Compound & Symmetry & System & Theory & Remark & Cleavage energy E$_{cl}$ [J/m2] \\
\hline
orthorhombic ordered GeSe$_{0.5}$Te$_{0.5}$ & Pmc2$_1$, #26 & sheet, 3L & r²SCAN+rVV10 & doubtful: the cells may differ in a second way, such as a distortion that only some of them made, so their differences needn't come from the stated change & 0.58 \\